Computed values

With Boltzmann equation in PET-OMat, on a structure that the potential relaxed and DFT didn't, we obtain for LaHoO2Te (I4mm) (temperature: 300) a wave-like tunneling fraction of κ$_L$ at 300 K from the Boltzmann transport equation with a machine learning potential of 2 %, a four-phonon scattering fraction for heat-carrying phonons at 300 K (BTE, MLIP) of 6 % and a phonon mean free path at 50% cumulative lattice thermal conductivity at 300 K (BTE, machine-learning potential) of 20.0 nm.
Calculations on anatase (TiO$_2$) with vdW-DF3-opt2 yield a magnetic moment of 0.00 μB/atom.
With hybrid DFT (HSE06), we obtain for rhombohedral Ga$_2$Sb$_2$Te$_5$ (R3m, No. 160) a calculated band gap of 0.66 eV.
Calculations on BaCa3Zr4O12 (R3) with DFT (r2SCAN) yield a magnetic moment of 0.00 μB/atom.
With r2SCAN+D4, we obtain for LiCuBrCl (R3m) a magnetic moment of 0.00 μB/atom.
Calculations on half-Heusler HfPtGe (temperature: 300) with Boltzmann equation in PBEsol yield a directionally averaged phonon thermal conductivity at 300 K calculated with PBEsol of 18.4 W/(m·K).
Calculations on orthorhombic AcTc$_4$Ge$_2$ (Cmmm, No. 65) with anisotropic Eliashberg theory in PBEsol yield a superconducting critical temperature T$_c$ (anisotropic Migdal–Eliashberg) of 1.1 K.
Calculations on wolframite-type MgMoO$_4$ with DFT (r2SCAN) (remark: without LO-TO splitting) yield a highest phonon wavenumber at q = 0 (without LO–TO splitting) of 903 cm^-1.